Computed values

crystal  system  functional  remark  +1/-1 charge-state transition level measured downward from the CBM (non-hydride configurations excluded at -1) [eV]
interstitial H in amorphous InGaZnO4 (cooled at 270 K/ps)  mean over sites  HISS  a learned potential made the glass; not checked against measurements  -0.45